Calculations on Ba2GaIn4Zn3 (space group P-4m2, #115) with r2SCAN yield a permittivity at 633 nm (ε1) of -4.1 and a permittivity at 633 nm (ε2) of 18.

With r2SCAN+U, we obtain for FeO8P2V (space group P1, #1) an electrons per atom (filled shells, O 2p) of 5.1 and a band centre from the valence band top (filled shells, O 2p) of -4.60 eV.

With r2SCAN, we obtain for BiCaF5 (space group C2/c, #15) an electron effective mass of 1.70 electron masses.

Calculations on Ag2KPSe4 (space group I-42m, #121) with r2SCAN+rVV10 yield a formation energy of -0.46 eV per atom.

Calculations on BaAgIn2Sn (space group Imm2) with r2SCAN yield an interband ε2 (3 eV) of 15 and an interband ε2 (5 eV) of 5.3.

With r2SCAN, we obtain for Ga3Rh2Y3 (space group Cmcm, #63) an interband ε2 (3 eV) of 10 and an interband ε2 (5 eV) of 6.6.

Calculations on IrRuYZr (space group P4mm, #99) with r2SCAN yield an interband ε2 (0.5 eV) of 99, an interband ε2 (0.75 eV) of 57, an interband ε2 (1 eV) of 45, an interband ε2 (1.25 eV) of 37, an interband ε2 (1.5 eV) of 26 and an interband ε2 (2 eV) of 15.

Calculations on CuLa2S5Sc (space group Pnma, #62) with r2SCAN yield a volume of 21.3 Å³ per atom.